HgZnSTe [Pmm2], biaxially strained by +0.8% in the (001) plane; PET-OMat-S+D3(BJ) (machine-learned potential) (remark: without LO-TO splitting); highest optical phonon frequency at Γ: 241 cm-1